Computed values

[r2SCAN with independent particles and HSE06's gap, at long wavelengths] rhombohedral CdSnO3, gap: HSE06, wavelength: 589, thickness: 500: long-wave refractive index by independent particles = 1.99, long-wave birefringence by independent particles = 0.027
[r2SCAN with independent particles and HSE06's gap, at long wavelengths] RbMgSb (space group P4/nmm), gap: HSE06, wavelength: 589, thickness: 500: long-wave refractive index by independent particles = 2.67, long-wave birefringence by independent particles = 0.096
[r2SCAN with independent particles and HSE06's gap, at long wavelengths] CaAl2ThO6 (space group Pmn2_1), gap: HSE06, wavelength: 193, thickness: 500: long-wave refractive index by independent particles = 1.92, long-wave birefringence by independent particles = 0.007
[r2SCAN with independent particles and HSE06's gap, at long wavelengths] ordered Sn0.5Ge0.5O2 (space group Pbcn), gap: HSE06, wavelength: 589, thickness: 500: long-wave refractive index by independent particles = 1.94, long-wave birefringence by independent particles = 0.043
[r2SCAN with independent particles and HSE06's gap, at long wavelengths] Ba2ZrNbO6 (space group P-6m2), gap: HSE06, wavelength: 589, thickness: 500: long-wave refractive index by independent particles = 2.22, long-wave birefringence by independent particles = 0.236
[r2SCAN with independent particles and HSE06's gap, at long wavelengths] SnO(SO4) (space group Pnma), gap: HSE06, wavelength: 589, thickness: 500: long-wave refractive index by independent particles = 1.68, long-wave birefringence by independent particles = 0.039